{"compound": "cubic IrNb3", "space_group": "Pm-3n", "method": "HSE06+D3", "magnetization M [μB/atom]": 0.0}